DFT results

Task: estimate the DD-PBE0 on HSE06 geometries result for a pair made of substitutional magnesium on the hafnium site and substitutional niobium on the hafnium site in monoclinic HfO2 (charge -2, spin 1/2, about C1 symmetry, nucleus: O with 3 Hf at 2.15 to 2.25 Å and 1 Nb at 2.18 Å, 2.18 Å from the atom with the most spin).
Answer: isotropic hyperfine interaction with the oxygen-17 nucleus 1.71 MHz, ¹⁷O anisotropic hfi parameter (A∥ − a)/2 -3.87 MHz, e²qQ/h for ¹⁷O -1.07 MHz and spin density integrated over the atom's Voronoi cell 0.036 electrons

Task: estimate the transition-state theory with Eckart tunneling on ωB97M-V//ωB97X-D3(BJ) result for the gas-phase protolysis SiH2IOCH3 + CH3OH → SiH2(OCH3)2 + HI (remark: this method missed its lab check on rates).
Answer: log10 k at 100 °C (high-pressure limit, k in cm³ molecule⁻¹ s⁻¹) -20.4, log10 k at 200 °C (high-pressure limit, k in cm³ molecule⁻¹ s⁻¹) -19.3, log10 k at 300 °C (high-pressure limit, k in cm³ molecule⁻¹ s⁻¹) -18.5 and log10 k at 400 °C (high-pressure limit, k in cm³ molecule⁻¹ s⁻¹) -17.9

Q: What does DD-r2SCAN give for S on O's site next to a vacancy of O in beta-Ga2O3 (C2/m) (on the O site with 3 Ga neighbours at a mean 1.91 Å and the O site with 4 Ga neighbours at a mean 2.01 Å, net spin 0 μB at charge +2 and 1 μB at charge +1, in a metastable form at charge +1) (remark: one charge is never the lowest (negative U); such values missed their lab check)?
A: The reorganization energy in charge state +2, from the optimized geometry of charge state +1 is 1.24 eV, the electron–phonon coupling strength (Huang–Rhys factor) in charge state +2, from the geometry of charge state +1 is 35, the ħω_eff, charge state q = +2, along the +2/+1 configuration coordinate is 30 meV and the ħω_eff, charge state q = +1, along the +2/+1 configuration coordinate is 26 meV.

Task: estimate the r2SCAN result for As substituting for In at the P core of a 90° Shockley partial in InP (F-43m) (Burgers vector 1/6⟨112⟩, line along ⟨110⟩, glide plane (111), core structure: glide set, with the double-period reconstruction, one defect per 16.7 Å of line).
Answer: shortest interatomic distance to As at the core in charge state 0 2.36 angstrom, Löwdin atomic charge of As at the dislocation core (defect charge state 0) 0.26 e, distance of the lowest-energy site from the dislocation core centre, charge state 0 2.5 angstrom and excess Voronoi volume, in the undecorated dislocation core, of the lowest-energy site for defect charge 0 -0.1 %

Task: estimate the r2SCAN ΔSCF result for a Ga atom (with a share of the trapped electrons; neighbours O at 1.88, 1.91 and 1.95 Å; nearest metal In at 2.65 Å; 1.81 Å from the defect) at an O vacancy (charge 0; the missing O was bonded to 1 In and 2 Ga; nearest metals In at 1.3 Å, Ga at 1.8 Å, Ga at 2.4 Å, In at 3.3 Å and Zn at 3.5 Å) in amorphous phase of In-Ga-Zn-O with 2:3:1 cation stoichiometry (remark: not checked against measurements; a learned potential made the glass).
Answer: Ga 2p BE shift vs. mean Ga BE of the defect-free film -0.42 eV

Task: estimate the transition-state theory on r2SCAN+rVV10 result for the reaction Si-O-H* + Sn(NMe2)4 → Si-O-Sn(NMe2)3* + HNMe2 (next cycle's ligand exchange; following O-H* + SiCl4 → O-SiCl3* + HCl and then O-SiCl3* + H2O → O-SiCl2(OH)* + HCl and then O-SiCl2(OH)* + H2O → O-SiCl(OH)2* + HCl and then O-SiCl(OH)2* + H2O → O-Si(OH)3* + HCl; the grafted Si is bonded to one O of the surface) on hydroxylated α-cristobalite SiO2(101) (single silanols, 4.9 OH/nm²) (A_cell = 1.63 nm²) (remark: this method missed its lab check on barriers).
Answer: log10 of the rate constant (s⁻¹) for reaction from the adsorbed state at 100 °C 10.4, log10 of the rate constant (s⁻¹) for reaction from the adsorbed state at 200 °C 10.9, log10 of the rate constant (s⁻¹) for reaction from the adsorbed state at 300 °C 11.3 and log10 of the rate constant (s⁻¹) for reaction from the adsorbed state at 400 °C 11.5

Task: estimate the transition-state theory with Eckart tunneling on r2SCAN-D4//ωB97X-D3(BJ) result for the gas-phase ligand exchange SiH3N(CH3)2 + SiH(CH3)3 → SiH4 + Si(CH3)3(N(CH3)2) (remark: not checked against measurements).
Answer: log10 k at 100 °C (high-pressure limit, k in cm³ molecule⁻¹ s⁻¹) -31.7, log10 k at 200 °C (high-pressure limit, k in cm³ molecule⁻¹ s⁻¹) -28.4, log10 k at 300 °C (high-pressure limit, k in cm³ molecule⁻¹ s⁻¹) -26.2 and log10 k at 400 °C (high-pressure limit, k in cm³ molecule⁻¹ s⁻¹) -24.6

Q: What does r2SCAN ΔSCF give for C on O's site next to N on O's site in monoclinic ZrO2 (P21/c) (charge +3, on the O site with 3 Zr at 2.05 to 2.16 Å, atom: C with 1 N at 1.18 Å and 2 Zr at 2.45 to 2.49 Å, part of the defect) (remark: such values missed their lab check; less sure, as charge may have moved towards the hole)?
A: The C 1s XPS chemical shift vs. interstitial C (q = +4) is -5.07 eV and the core-hole screening contribution to the C 1s binding-energy shift with respect to the carbon interstitial with charge +4 is -0.45 eV.